{"formula": "ordered MoS₀.₅Se₁.₂₅Te₀.₂₅", "sg": "P3m1", "xc": "GFN1-xTB (tight binding)", "remark": "doubtful: it relaxed to a cell whose proportions differ from the given one's by over 8%", "computed widest gap in the density of states around E_F [eV]": 0.293, "computed E_LUMO − E_HOMO [eV]": 0.293}